Simulation summary

When GaOs₂O₆ (P4₂/mnm) is calculated with PBEsol, the formation energy is -1.25 eV/atom.